Within PBEsol, In incorporated on the Ta sublattice (In_Ta) in rock-salt TaC (No. 225) (on 1 of 27 sublattice sites) is found to have a density of states within about 0.4 eV of the Fermi energy of 0.286 states/eV per atom.
W incorporated on the Zr sublattice (W_Zr) in Hf₃ZrN₂ (No. 164) (on 1 of 6 sublattice sites) was studied in BEEF-vdW, where its density of states within about 0.4 eV of the Fermi energy equals 0.633 states/eV per atom.
Within PBEsol, Ti4CuAl3 (P3m1) is found to have a density of states within about 0.4 eV of the Fermi energy of 0.883 states/eV per atom.
Within PBEsol, Y substituting for Ba (site 2 of 2) in 9R-BaRuO3 (R-3m) (1 in 6) is found to have a density of states within about 0.4 eV of the Fermi energy of 0.568 states/eV per atom.
Within mBEEF, RhCoNiAl (No. 119) is found to have a density of states within about 0.4 eV of the Fermi energy of 0.695 states/eV per atom, a spin polarisation of the electronic states near the Fermi level of -48.14 % and a maximum local spin moment of 1.831 μ_B.
Within HSE06, a neutral missing Ge atom (v_Ge) in Mn₆BGe₂ (No. 157) (cell size N_atoms = 27) is found to have a density of states within about 0.4 eV of the Fermi energy of 0.336 states/eV per atom, a spin polarisation of the electronic states near the Fermi level of -49.35 %, a net μ_spin per cell of 63.13 μ_B and a maximum local spin moment of 3.929 μ_B.
As incorporated on the Te sublattice (As_Te) in kotulskite (PdTe) (No. 194) (on 1 of 24 sublattice sites) was studied in MS0 (remark: doubtful), where its density of states within about 0.4 eV of the Fermi energy equals 0.410 states/eV per atom.
Within PBEsol, a neutral Rh-on-Ga antisite defect (Rh_Ga) in Li₂RhGa (No. 216) (cell size N_atoms = 32) is found to have a density of states within about 0.4 eV of the Fermi energy of 0.416 states/eV per atom.
Pd incorporated on the Al sublattice (Pd_Al) (site 1 of 2) in D022 NbAl₃ (on 1 of 27 sublattice sites) was studied in r2SCAN, where its density of states within about 0.4 eV of the Fermi energy equals 0.316 states/eV per atom.
Within TM, Ba₄ZnAl (No. 123) is found to have a density of states within about 0.4 eV of the Fermi energy of 0.991 states/eV per atom.
Within vdW-DF-C09, a neutral Ir-on-W antisite defect (Ir_W) (site 3 of 5) in W₅MoIr₅Cu (No. 6) (cell size N_atoms = 24) is found to have a density of states within about 0.4 eV of the Fermi energy of 0.620 states/eV per atom.
Within TM, neutral interstitial Y (Yᵢ) in Y₃PtAl₃Si₂ (No. 189) (cell size N_atoms = 27) is found to have a density of states within about 0.4 eV of the Fermi energy of 0.416 states/eV per atom.